* rutile TiO2 with 1 Ti replaced by Ga and 1 interstitial lithium in a supercell of 16 formula units, clamped single-domain crystal at 0 K, lowest-energy atomic arrangement found, optimized at zero stress, space group Cm, referred to ideal rutile axes a ≤ b: LDA (remark: the same calculation in r2SCAN+rVV10 missed its lab check; the rutile cell can't hold a distortion that may lower it; undoped rutile TiO2 comes out much too soft) lowest principal static permittivity 79.6, middle principal static permittivity 95.9, highest principal static permittivity 137
* Ir(EtCp)(CO)2 adsorbed on Ir(111) precovered with 5.6 CO per nm², A = 1.61 nm²: RPBE//rev-vdW-DF2 (remark: the same calculation in rev-vdW-DF2 missed its lab check on clean surfaces) adsorption energy (negative if bound) 0.29 eV
* a single Ta adatom at a B step (with a triangular microfacet) of Hf(0001): PBEsol (remark: the adatom is metastable, as it's lower once it enters or rearranges the surface) energy at the step's foot relative to the terrace -1.571 eV
* siloxane-terminated α-quartz SiO2(0001), band of the Hf-N stretch of N bonded to two C and Hf (mixed with the torsion of CH3 bonded to C; one mode per cell) at the reacting site after the step Hf(NEtMe)4 → Hf(NEtMe)3* + NEtMe*, simulation cell of 1.4 nm²: r2SCAN+rVV10 (remark: the product may have lower forms) share of the named motion in the band 31 %
* fluorinated monoclinic HfO2(-111) surface (18.3 F/nm²), surface Hf atom (bonded to 5 F and 2 O, and to O of the adsorbate; 1.2 Å below the adsorbate-free surface's top heavy atom) beside adsorbed atomic O, surface concentration Γ = 0.76 nm⁻²: r2SCAN ΔSCF on r2SCAN+rVV10 geometries (remark: its lab check passed, but had no case like this; the surface is metastable, as it has a lower form; a bond of the surface opens; less sure for a transition metal in a compound) core-level Hf 4f7/2 binding-energy shift (relative to the substrate's own line) 1.54 eV, initial-state part of the Hf 4f7/2 shift (relative to the substrate's own line) 1.00 eV, final-state (screening) part of the Hf 4f7/2 shift (relative to the substrate's own line) 0.54 eV
* the gas-phase ligand exchange Ru(CH2CHCH2)2(cod) + BH3 → RuH(CH2CHCH2)(cod) + BH2CH2CHCH2, cod: 1,5-cyclooctadiene: r2SCAN-D4//ωB97X-D3(BJ) (remark: not checked against measurements; one step's saddle wasn't found in DFT) transition-state enthalpy at 298 K (relative to the separated reactants, singlet path, step 1 of 2) 33.9 kJ/mol
* amorphous In2O3, O atom (bonded to 4 In; 3.33 Å from the defect) at an O vacancy (charge 0; the missing O was bonded to 4 In; nearest metals In at 1.7 Å, In at 2.2 Å, In at 2.3 Å, In at 2.6 Å and In at 3.8 Å): r2SCAN (remark: not checked against measurements; a learned potential made the glass; it may ionize in a larger cell; includes a lasting rearrangement of the glass; with the core hole its sign may differ) initial-state O 1s binding-energy shift (relative to its element's mean in the defect-free film) 0.40 eV, initial-state O 1s binding-energy shift (relative to the same atom without the defect) 0.15 eV
* amorphous In-Ga-O with In:Ga = 3:1, O atom (bonded to 4 In; 3.11 Å from the defect) at interstitial H (charge +1; as a hydroxyl; nearest metals In at 2.4 Å, In at 2.6 Å, In at 2.6 Å, In at 2.8 Å and In at 2.9 Å): LAK on r2SCAN geometries (remark: such values missed their lab check; a learned potential made the glass) quadrupole coupling C_Q of ¹⁷O 1.68 MHz
* Si(111), with one CH3 on each top Si atom, one impact of a neutral 25 eV Ar atom, incident along the normal, aimed at a point 0.1 Å from the highest Si atom, on a line that passes 0.96 Å from H 2.3 Å above the top and 0.99 Å from H 2.3 Å above the top, slab at 0 K, at the moment of the greatest force on the projectile: r2SCAN (remark: not checked against measurements; one trajectory, not a mean) potential energy (relative to the slab at rest and the projectile far away) 8.32 eV
* amorphous InGaZnO_x (In/Ga/Zn molar ratio 2/3/1), 102 O atoms, sample 3, generated by quenching, no defect introduced: r2SCAN (remark: not checked against measurements; a learned potential made the glass) mean initial-state O 1s binding-energy shift (of the 4 bonded to 3 In and 1 Zn, relative to the mean of all) -0.09 eV, mean initial-state O 1s binding-energy shift (of the 23 bonded to 1 In and 2 Ga, relative to the mean of all) -0.06 eV, mean initial-state O 1s binding-energy shift (of the 3 bonded to 1 In, 2 Ga and 1 Zn, relative to the mean of all) 0.62 eV, mean initial-state O 1s binding-energy shift (of the 4 bonded to 1 In and 3 Ga, relative to the mean of all) 0.37 eV, mean initial-state O 1s binding-energy shift (of the 9 bonded to 1 In, 1 Ga and 1 Zn, relative to the mean of all) -0.20 eV, mean initial-state O 1s binding-energy shift (of the 4 bonded to 1 In, 1 Ga and 2 Zn, relative to the mean of all) 0.17 eV
* interstitial O near the interface of SiO2 on Si0.75Ge0.25(001) strained to Si, 2.4 Å into the amorphous SiO2 from interface 1, bonded to 2 Si at charge 0, bonded to 2 Si at charge -2: HSE06 (remark: one site in one model; the defect moves or rebonds away from this site; its depth differs with its charge; this method missed its lab check) effective correlation energy U (charge -1) 0.56 eV
* β-Ga2O3 in C2/m, Ca on Ga's site next to Sn on Ga's site, charge 0, on the Ga site with 6 O at 1.94 to 2.07 Å: r2SCAN Bader charge of O (one atom 3.3 Å from the defect's centre) -1.30 e, Bader charge of O (mean over 3 atoms 3.4 Å from the defect's centre) -1.32 e, Bader charge of Ga (mean over 2 atoms 4.1 Å from the defect's centre) 2.00 e